DFT results

m-hafnium oxide, Ca_Hf-S_O pair / HSE06 / metastable transition level above valence band (0/-1) 3.20 eV / metastable transition level below conduction band (0/-1) 2.49 eV / metastable transition level above valence band (-1/-2) 2.23 eV / metastable transition level below conduction band (-1/-2) 3.45 eV